Fe2In3 [P-3m1] by PBEsol -> lowest optical phonon at the zone centre (negative if imaginary) 82.97 cm⁻¹
Fe8Co2SnSi [I4/mmm, No. 139] by PET-OMat-S (machine-learned potential) -> lowest optical phonon at the zone centre (negative if imaginary) 116.2 cm⁻¹
Li3NbTe4 [P-43m, No. 215] by r2SCAN -> lowest optical phonon at the zone centre (negative if imaginary) 34.43 cm⁻¹, mean lattice thermal conductivity at 300 K 1.300 W/(m K), mean lattice thermal conductivity at 300 K with a single isotope of each element 1.313 W/(m K)
L12 Fe3Ge, +1.6% biaxial strain in the (001) plane, other dimensions held by r2SCAN -> lowest optical phonon at the zone centre (negative if imaginary) 182.3 cm⁻¹
Hg2STe [P-4m2, No. 115], +1% biaxial strain in the (001) plane by PBEsol -> lowest optical phonon at the zone centre (negative if imaginary) 20.14 cm⁻¹
CsRbGeCl4 [I4mm, No. 107], +1% uniaxial strain along [110] by HSE06 -> lowest optical phonon at the zone centre (negative if imaginary) -127.1 cm⁻¹
AgInTe2 [I-42d], -0.8% biaxial strain in the (100) plane by PBEsol -> lowest optical phonon at the zone centre (negative if imaginary) 29.52 cm⁻¹
HfAg2 [P6/mmm, No. 191] by HISS -> lowest optical phonon at the zone centre (negative if imaginary) 50.97 cm⁻¹